Simulation summary

At the PET-MAD-S 1.6 (machine-learned potential) level, Rb2SeCl4IBr in No. 107 (remark: doubtful: the cell and its end members may not have kept one structure) shows a mixing energy relative to Rb2SeCl4Br2 and Rb2SeCl4I2 in the I4/mmm structure of 4.613 meV/atom.
According to DFT (r2SCAN), ZrPbK2Te4 in No. 10 has a unit cell dimension a of 7.932 Å, a length of lattice vector b of 4.427 Å, a lattice parameter c of 8.450 Å, a crystal density of 5.184 g/cc, a ⟨dNN⟩ of 3.125 Å and a lattice parameter β (conventional cell) of 106.7 deg.
At the DFT (LDA) level, LiCsTe in No. 129 (remark: without LO-TO splitting) shows an ω_max(Γ) of 320 cm⁻¹.
According to TASK, Al2Ga2As3Sb in No. 160 has a me* of 0.12 m0.
According to r²SCAN+rVV10, Al3NiCo2 in No. 12 has a DOS near EF (about ±0.2 eV) of 0.428 states/eV per atom.
At the MEAM (force field) level, Ni5V in No. 12 (+1.5% uniaxial strain along [001]) shows a mean atomic volume of 11.7 A^3/atom.
According to PBEsol+SOC, In2TaTi3 in No. 164 has a DOS near EF (about ±0.2 eV) of 0.770 states/eV per atom.
At the DFT (r2SCAN) level, TiCu3LiS4 in No. 215 shows an E_form of -0.99 eV per atom.
At the DFT (r2SCAN) level, TaW3Si8 in No. 123 shows a DOS near EF (about ±0.4 eV) of 0.169 states/eV per atom.
According to DFT (LDA), tetradymite-type Bi2Te2Se (+3% uniaxial strain along [1-100], other dimensions held) has a minimum optical phonon frequency ω_min at the Γ point (imaginary modes negative) of 38.77 cm⁻¹.
At the DFT (r2SCAN) level, Zn3CdS3Te in No. 8 (+3% uniaxial strain along [100]) (remark: without LO-TO splitting) shows an ω_max(Γ) of 299 cm⁻¹.
According to DFT (r2SCAN), Zn2Sb2O7 in No. 15 has an E_form of -1.43 eV per atom.